First-principles data

| formula | space group | theory | cohesive energy [eV/atom] | experiment |
|---|---|---|---|---|
| C3N4Si | Pm, No. 6 | AFQMC | 5.565 | - |
| magnesium zinc sulfide MgZnS2 | R-3m, No. 166 | AFQMC | 3.293 | - |
| lithium zinc phosphide LiZnP | Cmc21, No. 36 | AFQMC | 2.716 | - |
| wurtzite BP | - | AFQMC | 5.255 | BP (F-43m): cohesive energy 984 kJ/mol (heats of formation) |
| cesium lithium zinc sulfide CsLiZnS2 | I-4m2, No. 119 | AFQMC | 3.319 | - |
| HKO | P21, No. 4 | AFQMC | 3.455 | HKO (P21/m): cohesive energy 980.82 kJ/mol, or 3.3885 eV per atom (298 K) |
| RbBiSTe | R3m | AFQMC | 3.000 | - |
| ClSSb | C2/m, No. 12 | AFQMC | 3.010 | - |